tetragonal scandium silicide (Sc₁₁Si₁₀) (space group #139), (001) facet, outermost layer half a layer of Sc, subsurface Si and, on the other side, outermost layer half a layer of Sc, subsurface Sc₄Si₈ | r²SCAN | avg. surface energy γs 1.51 J/m^2 | directionally averaged mean tensile surface stress f 1.0 N/m
chalcopyrite CuBS₂, copper vacancy diffusion, ion charge: 1, path: the easiest | r²SCAN on a learned potential's paths | activation energy for migration 0.83 eV
HfZrO4 (space group Pc), Mg on Hf's site next to Ti on Hf's site, an ordered alloy | r²SCAN | charge-state transition level (0/2−) referenced to the VBM 0.32 eV | charge-state transition level (2−/3−) referenced to the VBM 3.69 eV | charge-state transition level (3−/4−) referenced to the VBM 4.51 eV
chalcopyrite In₀.₅Al₀.₅As, (001) facet, outermost layer half a layer of InAl, subsurface 2 As, from the bulk band edges | HSE06 | ionisation energy 5.20 eV
GdFe₀.₅V₀.₅O₃ (space group #62), substitutionally disordered alloy | HSE06 | calculated band gap 2.14 eV
Ba2EuReO6 (space group Fm-3m), (100) surface, ending in O over 2 Ba and, on the other side, ending in EuReO4 over O | r²SCAN | avg. surface energy γs 1.01 J/m^2 | directionally averaged mean tensile surface stress f 1.1 N/m
orthorhombic lanthanum tin phosphide (La₆SnP₄) (space group #63), (001) facet, outermost layer half a layer of LaSn, subsurface La | r²SCAN+rVV10 | scalar surface stress ½ Tr f (positive if tensile) 0.4 N/m
monoclinic K₃SmAs₂S₈ (space group #15), (110) facet, outermost layer half a layer of K, subsurface As | r²SCAN+rVV10 | outward displacement of the outermost K atoms relative to the slab centre -0.50 angstrom
Heusler Pd₂TiAl (space group #225), (111) facet, outermost layer half a layer of Al, subsurface Pd | r²SCAN | work function φ 4.65 eV
orthorhombic ordered W₀.₅Mo₀.₅Se₂ (space group #35), Vac_Se center, Wyck. 4e, frac. coords [0, 0.12, 0.33] | r²SCAN+rVV10 with HSE06 band edges | number of unpaired electrons in the 0 charge state 0.00 | number of unpaired electrons in the -1 charge state 1
sinoite (Si₂N₂O), O_N center | HSE06 | charge-state transition level (+/−) referenced to the VBM 4.56 eV | charge-state transition level (+/−) under the CBM 2.05 eV
monoclinic calcium aluminum oxide (CaAl₄O₇) (space group #15), (001) facet, outermost layer 2 O, subsurface O, from the bulk band edges | r²SCAN | EA 3.23 eV
monoclinic calcium manganese oxide (Ca₅MnO₆) (space group #12), (101) facet, outermost layer Ca₅MnO₆, subsurface Ca₅MnO₆ | r²SCAN+U | local moment on the manganese atoms nearest the surface 4.24 Bohr magnetons
tetragonal calcium copper phosphide (CaCu₄P₂) (space group #136), (100) facet, outermost layer half a layer of Ca, subsurface Cu | r²SCAN | work function φ 2.20 eV
CuAu-I ordered In₀.₅Ga₀.₅As, Si_Ga-Vac_In pair, chemically ordered alloy | HSE06 (remark: Si_Ga–v_In(-2) can rearrange into a lower defect; Si_Ga–v_In can rearrange into a lower defect) | spin magnetic moment in the -2 charge state 0 Bohr magnetons
cubic Ba₂ScSbO₆ (space group #225), Hᵢ center, at the chemical potential limit most favorable to the defect | r²SCAN with HSE06 band edges (remark: further charges may be stable) | formation energy at the VBM for charge state +1 -1.23 eV | formation energy at the VBM for charge state -1 7.14 eV